First-principles data

According to r²SCAN, orthorhombic Sr₂La₂O₅ (Cmce, orthorhombic) has a √⟨u²⟩ per Cartesian component for Sr at 0 K of 0.041 Å, a √⟨u²⟩ per Cartesian component for La at 0 K of 0.033 Å and a √⟨u²⟩ per Cartesian component for O at 0 K of 0.064 Å.

According to r²SCAN, orthorhombic K₂PtS₂ (Immm, orthorhombic) has a √⟨u²⟩ per Cartesian component for K at 0 K of 0.063 Å, a √⟨u²⟩ per Cartesian component for Pt at 0 K of 0.033 Å and a √⟨u²⟩ per Cartesian component for S at 0 K of 0.053 Å.

At the r²SCAN level, monoclinic Eu₃(BO₃)₂ (C2/c, monoclinic) shows a √⟨u²⟩ per Cartesian component for Eu at 0 K of 0.035 Å, a √⟨u²⟩ per Cartesian component for B at 0 K of 0.054 Å and a √⟨u²⟩ per Cartesian component for O at 0 K of 0.061 Å.

According to r2SCAN+rVV10, orthorhombic CsCuNpS₃ (Cmcm, orthorhombic) has a √⟨u²⟩ per Cartesian component for Cs at 0 K of 0.047 Å, a √⟨u²⟩ per Cartesian component for Cu at 0 K of 0.050 Å, a √⟨u²⟩ per Cartesian component for Np at 0 K of 0.030 Å and a √⟨u²⟩ per Cartesian component for S at 0 K of 0.051 Å.

At the r²SCAN level, orthorhombic Ba₃AlO₄ (Pnma, orthorhombic) shows a √⟨u²⟩ per Cartesian component for Ba at 0 K of 0.038 Å, a √⟨u²⟩ per Cartesian component for Al at 0 K of 0.044 Å and a √⟨u²⟩ per Cartesian component for O at 0 K of 0.066 Å.

According to r²SCAN, half-Heusler LiZnAs (F-43m) has a √⟨u²⟩ per Cartesian component for Li at 0 K of 0.089 Å, a √⟨u²⟩ per Cartesian component for Zn at 0 K of 0.047 Å and a √⟨u²⟩ per Cartesian component for As at 0 K of 0.041 Å.

At the r2SCAN+U level, monoclinic Na₃Mn₂SbO₆ (C2/m, monoclinic) shows a √⟨u²⟩ per Cartesian component for Na at 0 K of 0.062 Å, a √⟨u²⟩ per Cartesian component for Mn at 0 K of 0.043 Å, a √⟨u²⟩ per Cartesian component for Sb at 0 K of 0.030 Å and a √⟨u²⟩ per Cartesian component for O at 0 K of 0.055 Å.

At the r²SCAN level, cubic Ge(SeO₃)₂ (Pa3̄, cubic) shows a √⟨u²⟩ per Cartesian component for Ge at 0 K of 0.035 Å, a √⟨u²⟩ per Cartesian component for Se at 0 K of 0.038 Å and a √⟨u²⟩ per Cartesian component for O at 0 K of 0.059 Å.

At the r2SCAN+rVV10 level, rhombohedral ordered Ba₀.₅Sr₀.₅S (R3̄m, rhombohedral) shows a √⟨u²⟩ per Cartesian component for Ba at 0 K of 0.039 Å, a √⟨u²⟩ per Cartesian component for Sr at 0 K of 0.043 Å and a √⟨u²⟩ per Cartesian component for S at 0 K of 0.055 Å.

According to r²SCAN, cubic NiInCr₄Se₈ (F4̄3m, cubic) has a √⟨u²⟩ per Cartesian component for Ni at 0 K of 0.048 Å, a √⟨u²⟩ per Cartesian component for In at 0 K of 0.038 Å, a √⟨u²⟩ per Cartesian component for Cr at 0 K of 0.043 Å and a √⟨u²⟩ per Cartesian component for Se at 0 K of 0.040 Å.

At the r²SCAN level, cubic HoHO (F4̄3m, cubic) shows a √⟨u²⟩ per Cartesian component for Ho at 0 K of 0.029 Å, a √⟨u²⟩ per Cartesian component for O at 0 K of 0.054 Å and a √⟨u²⟩ per Cartesian component for H at 0 K of 0.124 Å.

According to r2SCAN+U, 6H-perovskite Ba₃NiRu₂O₉ has a √⟨u²⟩ per Cartesian component for Ba at 0 K of 0.036 Å, a √⟨u²⟩ per Cartesian component for Ni at 0 K of 0.039 Å, a √⟨u²⟩ per Cartesian component for Ru at 0 K of 0.031 Å and a √⟨u²⟩ per Cartesian component for O at 0 K of 0.059 Å.